With DFT (r2SCAN), we obtain for Fe3Ni12Rh in P4/mmm a formation energy of -0.09 eV per atom. Calculations on LaNi2Zn4 in P42/mnm with DFT (r2SCAN) yield a formation energy of -0.34 eV per atom. With DFT (r2SCAN), we obtain for La5Pt2In4 in Pbam a formation energy of -0.92 eV per atom. With r2SCAN+rVV10, we obtain for SrTbAuTe3 in Cmcm a formation energy of -1.39 eV per atom. Calculations on Rb2Nd2HfS6 in C2/m with r2SCAN+rVV10 yield a formation energy of -2.03 eV per atom. With DFT (r2SCAN), we obtain for Y3Rh2AuIn3 in P-62m a formation energy of -0.82 eV per atom. Calculations on MnTi2Se4 in C2/m with DFT (r2SCAN) yield a formation energy of -1.25 eV per atom. Calculations on GdCo3Ga2 in P6/mmm with DFT (r2SCAN) yield a formation energy of -0.29 eV per atom. With r2SCAN+rVV10, we obtain for Au4I3Cl in Cmm2 a formation energy of -0.09 eV per atom. Calculations on La2WMoC3 in Cm with DFT (r2SCAN) yield a formation energy of -0.25 eV per atom. With DFT (r2SCAN), we obtain for ScMgCu2Ga2 in P-3m1 a formation energy of -0.38 eV per atom. With r2SCAN+rVV10, we obtain for C4H8CdO6 in P21/c a formation energy of -0.88 eV per atom. Calculations on BaTh2P3 in P63/mmc with r2SCAN+rVV10 yield a formation energy of -1.63 eV per atom. Calculations on CaCm(PO4)2 in P-1 with DFT (r2SCAN) yield a formation energy of -2.88 eV per atom. Calculations on C4H7NO6P2S2 in P-1 with r2SCAN+rVV10 yield a formation energy of -0.85 eV per atom. Calculations on Ba2SrAg3O6 in P4/mmm with DFT (r2SCAN) yield a formation energy of -1.57 eV per atom. Calculations on CsRb4Zn3F12 in Im-3m with DFT (r2SCAN) yield a formation energy of -2.64 eV per atom. Calculations on V6AlSb in Pm-3 with DFT (r2SCAN) yield a formation energy of -0.22 eV per atom. Calculations on HfZnGa6 in P4/mmm with DFT (r2SCAN) yield a formation energy of -0.10 eV per atom. With DFT (r2SCAN), we obtain for Ca2Pt4Ga3Si in P-4m2 a formation energy of -0.95 eV per atom. With DFT (r2SCAN), we obtain for Sc3Ru3BP2 in P-62m a formation energy of -1.15 eV per atom. With DFT (r2SCAN), we obtain for PtAg4Zn5 in P4/mmm a formation energy of -0.15 eV per atom. Calculations on Li4Br3F in Pmn21 with DFT (r2SCAN) yield a formation energy of -2.05 eV per atom. With DFT (r2SCAN), we obtain for Mn2Ni3Ir3 in Pmmm a formation energy of -0.18 eV per atom.